Computed values

With r²SCAN, we obtain for NaYbSiO4 (Pnma, orthorhombic) (T = 600 K) a 50% quantile of the κL-weighted phonon frequency distribution of 58 cm^-1 and a 90% quantile of the κL-weighted phonon frequency distribution of 173 cm^-1.
Calculations on Ba3PtS2 (Immm, orthorhombic) with r2SCAN+rVV10 yield a highest lattice vibrational frequency of 242 cm^-1, a highest longitudinal-optic mode frequency at the Brillouin zone centre of 242 cm^-1, an average phonon frequency of 112 cm^-1, a Debye temperature θD from the average phonon frequency of 215 K, a largest gap in the phonon spectrum of 29 cm^-1 and a zero-point energy of 20.8 meV atom⁻¹.
With r²SCAN, we obtain for Bi3In5S12 (C2/m, monoclinic) a dimensionless Fröhlich coupling strength for electrons of 2.14, an e⁻ polaron binding energy of 54 meV, an e⁻ polaron eff. mass of 1.4 m0, a dimensionless Fröhlich hole–phonon coupling constant of 2.37, a hole polaron binding energy of 60 meV and a m_pol (holes) of 1.8 m0.
With r2SCAN+rVV10, we obtain for Rb3PS4 (Pnma) a constant-volume specific heat capacity at 298 K of 0.434 kJ/(kg K).